First-principles data

According to r²SCAN+U, triclinic BaFe(SeO4)2 (P-1) (at 600 K) has a lattice thermal conductivity (kL) of 1.2 W/(m K), a lattice thermal conductivity κl in the absence of isotopic disorder of 1.2 W/(m K), a lattice thermal conductivity at a crystallite size of 100 nm of 1.1 W/(m K), a phonon thermal diffusivity of 0.45 mm²/s, a CV per unit volume of 2.70 MJ/(m³ K) and a heat-capacity-weighted mean anharmonic linewidth relative to frequency (%) of 7.2.